Within r2SCAN+U, CaMnF6 [R-3] is found to have a mass density of 3.14 g/cm³. Experiment gives CaMnF6 (R-3) a density of 3.07 g/cm³ (LiSbF6 type, powder, X-ray density).

Within r2SCAN+U, CoAl2F9 [P-3m1] is found to have a mass density of 3.18 g/cm³ and an E_compound − E_competing phases of 34 meV/atom.

lanthanum orthoferrite (LaFeO3) was studied in r2SCAN+U, where its mass density equals 6.60 g/cm³. As measured, it has a density of 6.656 g/cm³ (orthorhombic perovskite, Pbnm setting, X-ray density).

LuSeF [P6_3/mmc] was studied in r2SCAN meta-GGA, where its mass density equals 7.49 g/cm³, its E_compound − E_competing phases equals 45 meV/atom and its atomization energy per atom equals 5.65 eV/atom.

Within r2SCAN meta-GGA, Ti4MoCu [P4/mmm] is found to have a mass density of 6.18 g/cm³, an E_compound − E_competing phases of 81 meV/atom, an atomization energy per atom of 4.73 eV/atom and a density of states at the Fermi energy of 1.29 per eV per atom.

Within r2SCAN+U+rVV10, CrTa2O6 [P21/c] is found to have a mass density of 8.18 g/cm³ and an E_compound − E_competing phases of 23 meV/atom.

BaGd2Se4 [Fd-3m] was studied in r2SCAN meta-GGA, where its mass density equals 5.25 g/cm³, its E_compound − E_competing phases equals 127 meV/atom and its atomization energy per atom equals 5.03 eV/atom. As measured, BaGd2Se4 (CaFe2O4 type, Pnma) has a density of 6.21 g/cm³ (X-ray density).

Within r2SCAN+U, Rb2MgCrF6 [P4/mmm] is found to have a mass density of 4.22 g/cm³ and an E_compound − E_competing phases of 38 meV/atom.

Within r2SCAN meta-GGA, Zr4CoP [P4/mcc] is found to have a mass density of 6.78 g/cm³, an E_compound − E_competing phases of 117 meV/atom, an atomization energy per atom of 5.76 eV/atom and a density of states at the Fermi energy of 0.88 per eV per atom.

ordered Cs0.5Na0.5Cl [Fddd] was studied in DFT (PBE), where its mass density equals 2.58 g/cm³ and its atomization energy per atom equals 2.99 eV/atom.

Within r2SCAN meta-GGA, LiLaC4 [P4/mmm] is found to have a mass density of 3.14 g/cm³ and an atomization energy per atom of 5.72 eV/atom.

CuGeO3 [P2/m] was studied in r2SCAN meta-GGA, where its mass density equals 6.22 g/cm³, its E_compound − E_competing phases equals 45 meV/atom and its atomization energy per atom equals 4.61 eV/atom. When CuGeO3 (Pmma) is measured, the density is 5.11 g/cm³.

Ti3ZnC [Pm-3m] was studied in r2SCAN meta-GGA, where its mass density equals 5.14 g/cm³, its atomization energy per atom equals 5.19 eV/atom and its density of states at the Fermi energy equals 0.59 per eV per atom.

1T-titanium(II) chloride was studied in r2SCAN+rVV10, where its mass density equals 3.03 g/cm³, its E_compound − E_competing phases equals 20 meV/atom and its atomization energy per atom equals 4.38 eV/atom. As measured, it has a density of 3.13 g/cm³ (298 K).

Within r2SCAN meta-GGA, BaGeF6 (barium fluorogermanate) [P4_2/mcm] is found to have a mass density of 4.45 g/cm³ and an atomization energy per atom of 4.72 eV/atom. As measured, BaGeF6 (R-3m) has a density of 4.56 g/cm³.

Within r2SCAN meta-GGA, TaNb2Mn3C [Fdd2] is found to have a mass density of 9.08 g/cm³, an E_compound − E_competing phases of 6 meV/atom, an atomization energy per atom of 5.73 eV/atom and a density of states at the Fermi energy of 0.42 per eV per atom.